First-principles data

## amorphous phase of In-Ga-Zn-O with 3:2:1 cation stoichiometry, O atom (bonded to 1 In and 2 Ga; 2.81 Å from the defect) at an O vacancy holding one H (charge +1; as H on metal; the missing O was bonded to 2 In and 1 Ga; nearest metals In at 1.9 Å, In at 2.1 Å, Ga at 2.7 Å, Ga at 3.1 Å and Ga at 3.4 Å)
r²SCAN results
remark: not checked against measurements; a learned potential made the glass; without the cell's charged background, about 0.2 eV higher per unit of positive charge; with the core hole its sign may differ
initial-state oxygen 1s core-electron binding energy minus its mean value in the film without defects: 0.55 eV
defect-induced initial-state shift in the O 1s binding energy of the same atom: 0.02 eV